Compound; System; Method; Remark; Shortest cell edge in the pseudocubic setting [angstrom]; Intermediate axis length of the pseudocubic unit cell [angstrom]; Longest pseudocubic lattice constant [angstrom]
V,N-codoped t-ZrO2 (P42/nmc) with 3.12% V on the cation sublattice and 1.56% N on the anion sublattice; fully relaxed, single Zr31VO63N SQS; r²SCAN+rVV10; not checked against measurements; 5.079; 5.079; 5.200